When the point defect Pb_Sb in a sheet of BiSbSe2Te (1/7 substitution) is calculated with r²SCAN, the cell length a is 4.189 Å, the z_max − z_min of the atomic positions is 7.109 Å, the avg. dopant–NN distance (6 neighbors) is 3.120 Å and the relative variation of the area per atom is 0.142 %.
We ran GGA-PBEsol on NiZrGe2 (space group Pmn21, orthorhombic) and found that its average DOS within approximately ±0.2 eV of the Fermi level is 0.434 states/eV per atom.
We ran GGA-PBE on AgCuAu3Sn3 (space group Pm) and found that its cell length a is 5.529 Å, its b-axis length is 4.309 Å, its c-axis lattice parameter is 7.385 Å and its ∠(a, c) of the conventional cell is 90.67 degrees.
When a (0001)-oriented C40 niobium disilicide surface (10.9 Å thin film) is calculated with GGA-PBEsol, the surface energy σ is 2.53 J/m^2.
We ran GGA-PBEsol on a film with its surfaces parallel to the (100) planes of SnGeO4 (~10 Å thick ({110} of the parent tetragonal lattice), outermost O replaced by Se) and found that its calculated band gap is 0.00 eV.
When a (100)-oriented lithium gallium oxide surface (space group Pna21, orthorhombic) (5.4 Å thin film) is calculated with PW91, the electron affinity (EA) is 2.55 eV.
When Pd2Zr3Hf3Si8 (space group Pm, monoclinic) is calculated with r²SCAN, the average DOS within approximately ±0.4 eV of the Fermi level is 0.361 states/eV per atom.
When the neutral point defect H_i in InScSiGeO7 (space group P1, triclinic) (relative to the pure elements, supercell of 33 atoms) is calculated with GGA-PBE (remark: doubtful: it includes the strain energy of another functional's geometry), the E_f is 1.48 eV.
When a 2D slab of NbAlTe4 (space group P2/m, monoclinic) (2-layer slab) is calculated with SCAN (remark: doubtful), the average DOS within approximately ±0.2 eV of the Fermi level is 0.271 states/eV per atom.
We ran AM05 on a (100)-oriented Hg4CdSe5 surface (space group I-4m2, tetragonal) (8.9 Å thin film) and found that its calculated lowest direct bandgap is 0.908 eV.
We ran r²SCAN+rVV10 on the point defect Nb_Ta in WTaS4 (space group P-3m1, trigonal) (1/6 substitution) (remark: doubtful) and found that its average DOS within approximately ±0.4 eV of the Fermi level is 0.313 states/eV per atom.
We ran GFN1-xTB (tight binding) on the neutral point defect Vac_Nb in MoNbSSe3 (space group P3m1, trigonal) (24 atoms per supercell) (remark: doubtful: the average over energy may be far from the value at the Fermi level itself, and can even change the other way) and found that its average DOS within approximately ±0.4 eV of the Fermi level is 0.539 states/eV per atom.
We ran r²SCAN on AuCu3-type In3Y (space group Pm-3m, cubic) and found that its formation energy per atom is -0.54 eV/atom.
When the (110) surface of Na3Bi (space group Fm-3m) (10.8 Å film) is calculated with r²SCAN, the surface energy σ is 0.37 J/m^2.
When CuAl (space group R-3m, rhombohedral) is calculated with GGA-PBE, the average DOS within approximately ±0.4 eV of the Fermi level is 0.327 states/eV per atom.
When a (11-20)-oriented AlGa2SbAs2 surface (space group P3m1, trigonal) (8.3 Å thin film) is calculated with DFT-LDA (remark: doubtful: it includes the strain energy of another functional's geometry), the surface energy σ is 0.69 J/m^2.